DFT results

When RbAuS₂ (P4/mbm) is calculated with r²SCAN, the m_e* is 0.66 mₑ.
We ran HSE on the (112̄0) BaNiSn₂ surface (R3̄m) (d_slab = 6.5 Å) (remark: doubtful: it includes the strain energy of another functional's geometry) and found that its specific surface energy is 0.68 J m⁻².
We ran r2SCAN+D4 on the (010) MgCdSSe surface (Pmc2₁) (d_slab = 7.2 Å) and found that its specific surface energy is 0.46 J m⁻².
We ran r²SCAN on Ca6SeTeS4 (C2) and found that its formation enthalpy is -2.31 eV atom⁻¹.
When TiTeSe4O12 (P-1) is calculated with mBEEF, the strong-absorption edge at α = 10 × 10⁴ cm⁻¹ is 3.281 eV, the optical reflectance for 589 nm light is 16.92 %, the refractive index at 589 nm is 2.397, the imaginary refractive index (589 nm) is 0.002, the refractive index at 193 nm is 1.901 and the imaginary refractive index (193 nm) is 1.256.
We ran PET-OMat-S (machine-learned potential) on Ni₃PtSi₄ (Pm) and found that its Debye temperature (elastic) is 417.1 K.
When Cr_Ti (12-fold site) in Ti₅Te₄ (I4/m) (on 1 of 15 sublattice sites) is calculated with r²SCAN, the mean density of states in a window of roughly ±0.4 eV centred on E_F is 0.790 states/eV per atom.
We ran LDA on the (100) Al₄PAs₂Sb surface (I4̄2m) (d_slab = 5.7 Å) and found that its valence band maximum below the vacuum level is 5.58 eV.
We ran r²SCAN on Hf₅MoFe₄ (P4/mmm) and found that its mean density of states in a window of roughly ±0.2 eV centred on E_F is 0.433 states/eV per atom.
We ran HISS on Li3Ce2C4O12F (P63/mmc) (remark: doubtful) and found that its calculated band gap is 5.54 eV.
We ran HSE on Fe₂Al₃Si (Fd3̄m) and found that its formation enthalpy is 0.01 eV atom⁻¹.
When SrZn₂InGa (Imm2) is calculated with MACE-MPA-0 (machine-learned potential), the softest optical mode frequency at q = 0 (negative if unstable) is 61.87 cm⁻¹.